r2SCAN-L gives a neutral vacancy on the Zn sublattice in intermetallic Zr3Pd2Zn (space group P4mm) (24-site supercell, all Δμ = 0 relative to the elemental phases) (remark: doubtful: it includes the strain energy of another functional's geometry) an E_form of 1.51 eV.
PBEsol gives a neutral vacancy on the Ir sublattice in intermetallic Sc2IrCu (space group P4/mmm) (32-site supercell, all Δμ = 0 relative to the elemental phases) an E_form of 2.50 eV.